* cubic rhodium aluminide [Pm-3m], free-standing (110) slab, 0.63 nm thick,, 3 atomic layers, 300 K, current along [1-10]: PBEsol on rescaled r2SCAN geometries (remark: not checked against measurements) ballistic electrical conductance per unit transverse length 5.47 G₀/nm, area-specific ballistic conductance G_bal/A 0.672 ×10¹⁵ S/m², ratio of ballistic conductance per cross-sectional area to that of the bulk 1.59, conductivity normalised by its bulk value at the same constant τ 1.16
* cubic iridium [Fm-3m], free-standing (110) slab, 0.68 nm thick,, 5 atomic layers, with 9.5 F atoms/nm² adsorbed in an ordered layer on the top face, 300 K, current along [001]: RPBE on rescaled r2SCAN geometries (remark: not checked against measurements; functionals differ widely on its moments) width-normalised ballistic conductance for a chemical potential shift of -0.2 eV 8.82 G₀/nm, width-normalised ballistic conductance for a chemical potential shift of -0.1 eV 9.10 G₀/nm, width-normalised ballistic conductance for a chemical potential shift of +0.1 eV 8.34 G₀/nm, width-normalised ballistic conductance for a chemical potential shift of +0.2 eV 8.13 G₀/nm